| compound | case | theory | remark | result |
|---|---|---|---|---|
| bare Ru(0001) | Ru atom (in O3Ru; bonded to 3 O, and to 2 Ru of the surface) of the adsorbed product of the step RuO4 → RuO3* + O*, coverage 0.99 per nm² | r²SCAN ΔSCF on r²SCAN+rVV10 geometries | its lab check passed, but had no case like this; the product may have lower forms; less sure for a transition metal in a compound | ruthenium 3d5/2 electron binding energy below the Fermi level after calibration against a single experimental peak 281.64 eV; Ru 3d5/2 relative binding energy (substrate line set to zero) 1.65 eV; initial-state part of BE(Ru 3d5/2) − BE(substrate Ru 3d5/2) 1.55 eV; final-state contribution to the Ru 3d5/2 core-level shift relative to the substrate peak 0.10 eV |
| bare RuAl (110) substrate | surface Ru atom (bonded to 6 Al and 4 Ru, and to In of the adsorbate; level with the adsorbate-free surface's top heavy atom; one of 2 alike) beside reacted InMe3 (split into CH3In (on Al and Ru) and 2 × CH3 (on Al and Ru)), coverage 1.00 per nm² | PBEsol ΔSCF on r²SCAN+rVV10 geometries | its lab check passed, but had no case like this; its calibration, in a metal, may not carry over; other products may be lower | ruthenium 3d5/2 electron binding energy below the Fermi level after calibration against a single experimental peak 278.66 eV |